* La3NiInS7 (P63, No. 173): HSE06 theoretical energy band gap 2.96 eV
* CdVI4 (C2/m, No. 12): r²SCAN+U+rVV10 theoretical energy band gap 2.13 eV